Compound; Symmetry; Theory; Remark; Result
Zr2BiTlSe6; R-3; r2SCAN; -; "hole effective mass in the heaviest direction 9.99 m_e; energy separation between the highest and second-highest valence bands at the VBM k-point 0.29 eV; minimum splitting between the top two valence bands near the VBM 0.12 eV; depth of the highest opposite-spin valence state below the valence band maximum 0.00 eV"
ZrNb2WO20As4; P4; r²SCAN+rVV10; or more; hole effective mass in the heaviest direction 50 m_e
Zn2BeSe2Br2; P-4m2; a calculation of effective masses (r²SCAN on HSE06's structure, without spin-orbit coupling); or more; hole effective mass in the heaviest direction 50 m_e
Ca2Mg6SnP6; R-3; r2SCAN; -; "hole effective mass in the heaviest direction 1.28 m_e; energy separation between the highest and second-highest valence bands at the VBM k-point 0.46 eV; minimum splitting between the top two valence bands near the VBM 0.26 eV; depth of the highest opposite-spin valence state below the valence band maximum 0.00 eV"